compound	system	functional	remark	result
Cu (111), bare	inhibitor layer of hexafluoroacetylacetone (enol) (bound by Hhfac → C5HO2F6* + ½ H2), 1.48 nm² supercell	rev-vdW-DF2//r2SCAN+rVV10	r2SCAN+rVV10 missed its lab check on layers' densities and losses	coverage-dependent reaction energy per added molecule (0 to 0.7 molecules per nm²) -0.25 eV; coverage-dependent reaction energy per added molecule (0.7 to 1.3 molecules per nm²) -0.52 eV; coverage-dependent reaction energy per added molecule (1.3 to 2 molecules per nm²) -0.67 eV; coverage-dependent reaction energy per added molecule (2 to 2.7 molecules per nm²) -0.23 eV; coverage-dependent reaction energy per added molecule (2.7 to 3.4 molecules per nm²) 1.33 eV
Al$_{2}$O$_{3}$(0001) (α phase, clean surface)	ordered monolayer of the phosphonic acid C6H6F9O3P (R-PO(OH)2 → RPO3H* + H*, R = 1H,1H,2H,2H-perfluorohexyl, H* on a surface anion)	rev-vdW-DF2	not checked against measurements; a small difference, which magnifies errors; at one density or more, protons moved, so the layer isn't quite the equation's product; at one density or more, includes a rearrangement of the surface	grafting energy per additional molecule between grafting densities of 2.04 and 2.56 nm⁻² (negative = favourable) -5.2 eV; grafting energy per additional molecule between grafting densities of 2.56 and 3.41 nm⁻² (negative = favourable) -2.0 eV
bare (110)-oriented tungsten surface	ordered monolayer of the carboxylic acid C7H6O2 (R-COOH → RCOO* + ½ H2, R = phenyl)	BEEF-vdW on rev-vdW-DF2 geometries	not checked against measurements; a small difference, which magnifies errors; at one density or more, a carboxylate has bent over, and binds through its carbon too	grafting energy per additional molecule between grafting densities of 3.54 and 4.04 nm⁻² (negative = favourable) -3.9 eV
adsorbate-free monoclinic HfO$_{2}$(001) surface	ordered monolayer of the alcohol C8H18O (R-OH → RO* + H*, R = octyl, H* on a surface anion)	r2SCAN+rVV10 on rev-vdW-DF2 geometries	not checked against measurements; a small difference, which magnifies errors	grafting energy per additional molecule between grafting densities of 2.53 and 3.79 nm⁻² (negative = favourable) -2.8 eV
bare (111)-oriented platinum surface	ordered monolayer of the thiol C4H10S (R-SH → RS* + ½ H2, R = butyl)	r2SCAN+rVV10 on rev-vdW-DF2 geometries	not checked against measurements; a small difference, which magnifies errors	grafting energy per additional molecule between grafting densities of 3.75 and 4.28 nm⁻² (negative = favourable) -1.3 eV; grafting energy per additional molecule between grafting densities of 4.28 and 5.00 nm⁻² (negative = favourable) -1.5 eV
Ru (0001), bare	inhibitor layer of butyltrihydroxysilane (bound by Si(nBu)(OH)3 → SiC4H11O3* + ½ H2), 1.57 nm² supercell	rev-vdW-DF2//r2SCAN+rVV10	r2SCAN+rVV10 missed its lab check on layers' densities and losses	coverage-dependent reaction energy per added molecule (3.8 to 4.4 molecules per nm²) -2.20 eV; coverage-dependent reaction energy per added molecule (4.4 to 5.1 molecules per nm²) -0.81 eV; coverage-dependent reaction energy per added molecule (5.1 to 5.7 molecules per nm²) -0.12 eV
bare (111) surface of Cu$_{2}$O	ordered monolayer of the phosphonic acid C11H25O3P (R-PO(OH)2 → RPO3H* + H*, R = undecyl, H* on a surface anion)	rev-vdW-DF2	not checked against measurements; a non-stoichiometric surface may be more stable; a small difference, which magnifies errors; at one density or more, not every molecule is bonded to the surface; at one density or more, protons moved, so the layer isn't quite the equation's product; at one density or more, includes a rearrangement of the surface	grafting energy per additional molecule between grafting densities of 3.23 and 4.84 nm⁻² (negative = favourable) -2.3 eV
TiN(111) covered by a complete O layer continuing the N sublattice, with H on one third of the O atoms	inhibitor layer of trimethoxy(propyl)silane (bound by Si(nPr)(OMe)3 + H* → SiC5H13O2* + CH4O), 1.62 nm² supercell	optB88-vdW//r2SCAN+rVV10	r2SCAN+rVV10 missed its lab check on layers' densities and losses	coverage-dependent reaction energy per added molecule (0 to 0.6 molecules per nm²) -0.93 eV; coverage-dependent reaction energy per added molecule (0.6 to 1.2 molecules per nm²) -1.14 eV; coverage-dependent reaction energy per added molecule (1.2 to 1.8 molecules per nm²) -0.93 eV; coverage-dependent reaction energy per added molecule (1.8 to 2.5 molecules per nm²) -0.24 eV
amorphous SiO2 with 4.1 OH per nm²	inhibitor layer of isopropanol (bound by iPrOH → C3H7O* + H*, opening a bond of the surface), 1.45 nm² cell	ωB97M-V//r2SCAN+rVV10	r2SCAN+rVV10 missed its lab check on layers' densities and losses; one more molecule would fit; one patch of a glass that a learned potential made; sensitive to the site; the slab has a lower form; this layer may not form	coverage-dependent reaction energy per added molecule (0.7 to 1.4 molecules per nm²) -1.18 eV; coverage-dependent reaction energy per added molecule (1.4 to 2.1 molecules per nm²) -0.47 eV
bare rutile TiO2(110)	ordered monolayer of the thiol C12H26S (R-SH → RS* + H*, R = dodecyl, H* on a surface anion)	r2SCAN+rVV10 on rev-vdW-DF2 geometries	not checked against measurements; sensitive to the slab's thickness; a small difference, which magnifies errors; at one density or more, protons moved, so the layer isn't quite the equation's product	grafting energy per additional molecule between grafting densities of 2.61 and 3.49 nm⁻² (negative = favourable) -2.0 eV